Experimentally, SiO2 (amorphous, fused silica) has a band gap of 9.0 eV (298 K). SiO2 (space group P212121) was studied in DD-r2SCANH, where its theoretical VBM–CBM gap equals 10.58 eV.
Within r2SCAN+rVV10, Rh3SbTe2 (space group Cmcm) is found to have a modulus of rigidity of 49 GPa and an E-modulus of 132 GPa.
Tl2SnAs2O6 (space group P-3m1) was studied in r2SCAN+rVV10, where its modulus of rigidity equals 21 GPa and its E-modulus equals 54 GPa.
Within r²SCAN, Pd13Be11Ga2 (space group P4/mmm) is found to have a net magnetization of 0.00 μ_B/atom.